Computed values

Formula  Symmetry  Case  Functional  Energy in BEEF-vdW above the lower structure in its try's report [meV per atom]
TiNiSi-type LaPtSn  Pnma  compare: structure  BEEF-vdW against the same structure  31
ThBi₂  Pnma  compare: structure  BEEF-vdW against the same structure relaxed again  1